compound, symmetry, system, theory, result
In2Ni4Sr, I4/mcm, "(101)-oriented surface, 8.3 Å thick layer", vdW-DF-cx, work function 3.04 eV
La2NiSn4, Amm2, "(010) surface, 6.8 Å film", HSE06, theoretical band gap 0.00 eV
Zr4C2NO, Cmmm, -, HSE06, volume 12.4 Å³/atom
Ge3Sb2Se3Te3, P1, "neutral O interstitial, 33-atom cell, from the pure elements", rVV10, formation energy -0.68 eV